We ran GGA-PBEsol on the Sb_Se defect (next to 2 Hf and 1 V) in a sheet of Hf1 S2 Se2 V1 (on 1 of 12 sublattice sites) and found that its lattice constant a is 3.464 Å, its lattice constant b is 5.986 Å, its height between the outermost atoms is 3.486 Å and its change in area per atom is 0.181 %.